DFT results

crystal & system & method & remark & log10 of the lowest-barrier hop's rate per second (charge 0, H2 moves to another place, at 100 °C) & log10 of the lowest-barrier hop's rate per second (charge 0, H2 moves to another place, at 250 °C) & log10 of the lowest-barrier hop's rate per second (charge 0, H2 moves to another place, at 400 °C) \\
\hline
interstitial H$_2$ in a-InGaZnO$_4$ & averaged over void-adjacent sites & HISS + transition-state theory with r²SCAN prefactors & a learned potential made the glass; not checked against measurements & -1.0 & 2.9 & 5.0 \\